First-principles data

HfCp(NMe2)3 adsorbed on Si(100)-(2×1), with one Cl on each dimer atom, coverage 0.85 per nm², intact by r²SCAN+rVV10 (remark: the gap nearly closes, so it's sensitive to the cell and method) → shortest nonbonded distance from adsorbate H to surface Cl 2.78 Å, largest change in Hf-C bond length on adsorption -0.028 Å, largest change in Hf-N bond length on adsorption 0.011 Å